Computed values

reaction MoCl$_{4}$(g) + SiH$_{2}$Cl$_{2}$(g) → Mo(SiHCl$_{2}$)Cl$_{3}$(g) + HCl(g) / ωB97X-D3(BJ) / Mo-Si distance (new bond in the first product): 2.44 Å / Mo-Si Mayer bond order (new bond in the first product): 1.02 / Hirshfeld charge on the Mo in the first product: 0.49 e / H-Cl distance (new bond in the second product): 1.28 Å / H-Cl Mayer bond order (new bond in the second product): 0.99
gas-phase silylation Mo(CH2CHCH2)Cp(CO)2 + SiH4 → Mo(SiH3)Cp(CO)2 + CH3CHCH2 / ωB97X-D3(BJ) / Mo-Si distance (new bond in the first product): 2.31 Å / Mo-Si Mayer bond order (new bond in the first product): 1.09 / Hirshfeld charge on the Mo in the first product: 0.25 e / H-C distance (new bond in the second product): 1.10 Å / H-C Mayer bond order (new bond in the second product): 0.96
reaction MoO$_{2}$F$_{2}$(g) + SiH$_{2}$Cl$_{2}$(g) → MoO$_{2}$(SiHCl$_{2}$)F(g) + HF(g) / ωB97X-D3(BJ) (remark: a species has a lower, rearranged form) / Mo-Si distance (new bond in the first product): 2.54 Å / Mo-Si Mayer bond order (new bond in the first product): 0.90 / Hirshfeld charge on the Mo in the first product: 0.87 e
reaction MoO$_{2}$Br$_{2}$(g) + SiHCl$_{3}$(g) → MoO$_{2}$(SiCl$_{3}$)Br(g) + HBr(g) / ωB97X-D3(BJ) (remark: a species has a lower, rearranged form) / Mo-Si distance (new bond in the first product): 2.53 Å / Mo-Si Mayer bond order (new bond in the first product): 0.89 / Hirshfeld charge on the Mo in the first product: 0.74 e